ωB97X-D3(BJ) run on the gas-phase ligand exchange Ta((CH3)3CN)(N(CH3)2)3 + SiH2Cl2 → Ta((CH3)3CN)(N(CH3)2)2Cl + SiH2ClN(CH3)2 finished: Ta–Cl internuclear separation for the new bond in the first-listed product = 2.35 Å, Ta-Cl Mayer BO (bond formed, product 1) = 1.00, q_Hirshfeld(Ta) in product 1 = 0.64 e, distance between the newly bonded Si and N atoms in the second product = 1.70 Å, Si–N Mayer bond order in the second product (new bond) = 1.21, partial atomic charge of silicon in the second product (Hirshfeld method) = 0.36 e